{"formula": "YBiSe3", "sg": "P21/m", "case": "Pb on Bi's site, in the growth that favours it most", "xc": "r2SCAN+rVV10 with HSE06 band edges", "E_form (E_F at midgap) [eV]": 0.14}
{"formula": "B1 scandium antimonide(110) surface", "case": "top layer ScSb, then ScSb", "xc": "r2SCAN+rVV10", "vacuum work function [eV]": 4.26}
{"formula": "B1 thulium antimonide(110) surface", "case": "top layer TmSb, then TmSb", "xc": "r2SCAN+rVV10", "directionally averaged tensile surface stress [N/m]": 1.3}
{"formula": "CuFe2InSe4", "sg": "I-42m", "case": "(110) surface, ending in Se over 2 Fe, from the bulk band edges", "xc": "DFT-HSE06", "ionisation energy [eV]": 6.04}